First-principles data

* zeta-Nb$_{2}$O$_{5}$, Ru$_{\mathrm{Nb}}$ defect: DD-RSH-CAM distance from the Ru atom to its nearest neighbour, O (charge -3) 1.98 Å, displacement of the Ru atom from the lattice site (charge -3) 0.26 Å
* YAG (Al$_{5}$Y$_{3}$O$_{12}$), Ru$_{\mathrm{Y}}$ defect: DD-RSH-CAM distance from the Ru atom to its nearest neighbour, O (charge -3) 2.13 Å, displacement of the Ru atom from the lattice site (charge -3) 1.08 Å
* rhombohedral NbLiO$_{3}$ (space group R3c, no. 161), Ru$_{\mathrm{i}}$ defect: hybrid DFT (HSE06) distance from the Ru atom to its nearest neighbour, O (charge +6) 1.78 Å, distance from the Ru atom to its nearest neighbour, O (charge +5) 1.91 Å, distance from the Ru atom to its nearest neighbour, O (charge 0) 2.03 Å
* Pb2ZrTiO6 (space group R3m), Ru on Ti's site: DFT (r2SCAN) distance from the Ru atom to its nearest neighbour, O (charge +4) 1.85 Å, displacement of the Ru atom from the lattice site (charge +4) 0.11 Å, distance from the Ru atom to its nearest neighbour, O (charge +3) 1.84 Å, displacement of the Ru atom from the lattice site (charge +3) 0.09 Å, distance from the Ru atom to its nearest neighbour, O (charge +2) 1.87 Å, displacement of the Ru atom from the lattice site (charge +2) 0.08 Å
* rutile TiO2 (space group P42/mnm), Ru on Ti's site: DFT (r2SCAN) distance from the Ru atom to its nearest neighbour, O (charge +1) 1.94 Å, displacement of the Ru atom from the lattice site (charge +1) 0.00 Å, distance from the Ru atom to its nearest neighbour, O (charge 0) 1.95 Å, displacement of the Ru atom from the lattice site (charge 0) 0.00 Å, distance from the Ru atom to its nearest neighbour, O (charge -1) 2.00 Å, displacement of the Ru atom from the lattice site (charge -1) 0.00 Å
* bixbyite Y$_{2}$O$_{3}$, Ru$_{\mathrm{Y}}$ defect, on the 8a site with 6 O neighbours at a mean 2.28 Å: DD-RSH-CAM distance from the Ru atom to its nearest neighbour, O (charge +1) 2.04 Å, displacement of the Ru atom from the lattice site (charge +1) 0.00 Å, distance from the Ru atom to its nearest neighbour, O (charge 0) 2.12 Å, displacement of the Ru atom from the lattice site (charge 0) 0.00 Å, distance from the Ru atom to its nearest neighbour, O (charge -1) 2.26 Å, displacement of the Ru atom from the lattice site (charge -1) 0.00 Å
* c-In$_{2}$O$_{3}$, Ru$_{\mathrm{In}}$ defect, on the 8a site with 6 O neighbours at a mean 2.18 Å: DFT (r2SCAN) distance from the Ru atom to its nearest neighbour, O (charge +2) 1.98 Å, displacement of the Ru atom from the lattice site (charge +2) 0.00 Å, distance from the Ru atom to its nearest neighbour, O (charge +1) 2.03 Å, displacement of the Ru atom from the lattice site (charge +1) 0.00 Å
* cubic SrTiO3 (space group Pm-3m), Ru on Sr's site: hybrid DFT (HSE06) distance from the Ru atom to its nearest neighbour, O (charge 0) 1.98 Å, displacement of the Ru atom from the lattice site (charge 0) 1.11 Å, distance from the Ru atom to its nearest neighbour, O (charge -1) 2.03 Å, displacement of the Ru atom from the lattice site (charge -1) 1.56 Å, distance from the Ru atom to its nearest neighbour, O (charge -2) 2.09 Å, displacement of the Ru atom from the lattice site (charge -2) 1.64 Å
* rhombohedral YOF, Ru$_{\mathrm{Y}}$ defect: hybrid DFT (HSE06) distance from the Ru atom to its nearest neighbour, O (charge 0) 1.89 Å, displacement of the Ru atom from the lattice site (charge 0) 0.85 Å, distance from the Ru atom to its nearest neighbour, O (charge -1) 1.95 Å, displacement of the Ru atom from the lattice site (charge -1) 1.02 Å, distance from the Ru atom to its nearest neighbour, O (charge -2) 2.03 Å, displacement of the Ru atom from the lattice site (charge -2) 1.11 Å
* α-Al$_{2}$O$_{3}$ (space group R$\bar{3}$c, no. 167), Ru$_{\mathrm{i}}$ defect: DD-RSH-CAM (remark: this charge state isn't settled) distance from the Ru atom to its nearest neighbour, O (charge +5) 1.88 Å, distance from the Ru atom to its nearest neighbour, O (charge +4) 1.93 Å, distance from the Ru atom to its nearest neighbour, O (charge +3) 1.97 Å, distance from the Ru atom to its nearest neighbour, O (charge +2) 2.03 Å, distance from the Ru atom to its nearest neighbour, O (charge +1) 2.07 Å, distance from the Ru atom to its nearest neighbour, O (charge 0) 2.19 Å
* LiNbO3-type TaLiO$_{3}$, Ru$_{\mathrm{Ta}}$ defect: hybrid DFT (HSE06) distance from the Ru atom to its nearest neighbour, O (charge -3) 2.05 Å, displacement of the Ru atom from the lattice site (charge -3) 0.12 Å
* HfO2 (space group Pca21), Ru on Hf's site: hybrid DFT (HSE06) distance from the Ru atom to its nearest neighbour, O (charge -4) 2.01 Å, displacement of the Ru atom from the lattice site (charge -4) 1.01 Å
* ceria (CeO$_{2}$), Ru$_{\mathrm{i}}$ defect: DD-RSH-CAM (remark: this charge state isn't settled) distance from the Ru atom to its nearest neighbour, O (charge +4) 2.12 Å, distance from the Ru atom to its nearest neighbour, O (charge +3) 2.09 Å, distance from the Ru atom to its nearest neighbour, O (charge +2) 2.11 Å
* α-SnO (space group P4/nmm, no. 129), Ru$_{\mathrm{Sn}}$ defect: hybrid DFT (HSE06) distance from the Ru atom to its nearest neighbour, O (charge 0) 2.02 Å, displacement of the Ru atom from the lattice site (charge 0) 0.59 Å
* hexagonal GeO$_{2}$, Ru$_{\mathrm{Ge}}$ defect: DFT (r2SCAN) distance from the Ru atom to its nearest neighbour, O (charge +3) 1.68 Å, displacement of the Ru atom from the lattice site (charge +3) 0.10 Å, distance from the Ru atom to its nearest neighbour, O (charge +2) 1.67 Å, displacement of the Ru atom from the lattice site (charge +2) 0.20 Å, distance from the Ru atom to its nearest neighbour, O (charge +1) 1.80 Å, displacement of the Ru atom from the lattice site (charge +1) 0.29 Å
* tetragonal TiPbO$_{3}$, Ru$_{\mathrm{Ti}}$ defect: DD-RSH-CAM distance from the Ru atom to its nearest neighbour, O (charge +1) 1.75 Å, displacement of the Ru atom from the lattice site (charge +1) 0.30 Å, distance from the Ru atom to its nearest neighbour, O (charge 0) 1.76 Å, displacement of the Ru atom from the lattice site (charge 0) 0.27 Å, distance from the Ru atom to its nearest neighbour, O (charge -1) 1.93 Å, displacement of the Ru atom from the lattice site (charge -1) 0.30 Å
* baddeleyite (ZrO$_{2}$), Ru$_{\mathrm{i}}$ defect: hybrid DFT (HSE06) distance from the Ru atom to its nearest neighbour, O (charge -2) 2.01 Å
* rhombohedral AlLaO$_{3}$ (space group R$\bar{3}$c, no. 167), Ru$_{\mathrm{Al}}$ defect: DFT (r2SCAN) distance from the Ru atom to its nearest neighbour, O (charge +3) 1.91 Å, displacement of the Ru atom from the lattice site (charge +3) 0.00 Å, distance from the Ru atom to its nearest neighbour, O (charge +2) 1.93 Å, displacement of the Ru atom from the lattice site (charge +2) 0.00 Å, distance from the Ru atom to its nearest neighbour, O (charge +1) 1.96 Å, displacement of the Ru atom from the lattice site (charge +1) 0.00 Å
* wurtzite BeO (space group P63mc), Ru on Be's site: DFT (r2SCAN) distance from the Ru atom to its nearest neighbour, O (charge +3) 1.77 Å, displacement of the Ru atom from the lattice site (charge +3) 0.29 Å, distance from the Ru atom to its nearest neighbour, O (charge +2) 1.84 Å, displacement of the Ru atom from the lattice site (charge +2) 0.25 Å, distance from the Ru atom to its nearest neighbour, O (charge +1) 1.92 Å, displacement of the Ru atom from the lattice site (charge +1) 0.30 Å
* tetragonal BaTiO3 (space group P4mm), Ru on Ti's site: hybrid DFT (HSE06) (remark: the perfect host is probably unstable at 0 K) distance from the Ru atom to its nearest neighbour, O (charge +4) 1.82 Å, displacement of the Ru atom from the lattice site (charge +4) 0.15 Å, distance from the Ru atom to its nearest neighbour, O (charge +3) 1.82 Å, displacement of the Ru atom from the lattice site (charge +3) 0.16 Å, distance from the Ru atom to its nearest neighbour, O (charge +2) 1.86 Å, displacement of the Ru atom from the lattice site (charge +2) 0.12 Å
* α-TeO$_{2}$ (space group P4$_{1}$2$_{1}$2, no. 92), Ru$_{\mathrm{i}}$ defect: DFT (r2SCAN) (remark: this charge state isn't settled) distance from the Ru atom to its nearest neighbour, O (charge -2) 1.95 Å
* A-La$_{2}$O$_{3}$, Ru$_{\mathrm{La}}$ defect: hybrid DFT (HSE06) distance from the Ru atom to its nearest neighbour, O (charge +5) 1.88 Å, displacement of the Ru atom from the lattice site (charge +5) 0.55 Å, distance from the Ru atom to its nearest neighbour, O (charge +3) 1.75 Å, displacement of the Ru atom from the lattice site (charge +3) 0.47 Å, distance from the Ru atom to its nearest neighbour, O (charge +2) 1.99 Å, displacement of the Ru atom from the lattice site (charge +2) 0.26 Å
* sinoite (Si$_{2}$ON$_{2}$), Ru$_{\mathrm{Si}}$ defect: hybrid DFT (HSE06) distance from the Ru atom to its nearest neighbour, O (charge +1) 1.79 Å, displacement of the Ru atom from the lattice site (charge +1) 0.17 Å, distance from the Ru atom to its nearest neighbour, O (charge 0) 1.81 Å, displacement of the Ru atom from the lattice site (charge 0) 0.23 Å, distance from the Ru atom to its nearest neighbour, O (charge -1) 1.92 Å, displacement of the Ru atom from the lattice site (charge -1) 0.32 Å
* B-Ta$_{2}$O$_{5}$, Ru$_{\mathrm{Ta}}$ defect: hybrid DFT (HSE06) distance from the Ru atom to its nearest neighbour, O (charge 0) 1.80 Å, displacement of the Ru atom from the lattice site (charge 0) 0.11 Å, distance from the Ru atom to its nearest neighbour, O (charge -1) 1.82 Å, displacement of the Ru atom from the lattice site (charge -1) 0.13 Å, distance from the Ru atom to its nearest neighbour, O (charge -2) 1.94 Å, displacement of the Ru atom from the lattice site (charge -2) 0.19 Å
* WO$_{3}$ (space group P2$_{1}$/c, no. 14), Ru$_{\mathrm{W}}$ defect: hybrid DFT (HSE06) distance from the Ru atom to its nearest neighbour, O (charge -1) 1.77 Å, displacement of the Ru atom from the lattice site (charge -1) 0.13 Å, distance from the Ru atom to its nearest neighbour, O (charge -2) 1.78 Å, displacement of the Ru atom from the lattice site (charge -2) 0.13 Å, distance from the Ru atom to its nearest neighbour, O (charge -3) 1.91 Å, displacement of the Ru atom from the lattice site (charge -3) 0.15 Å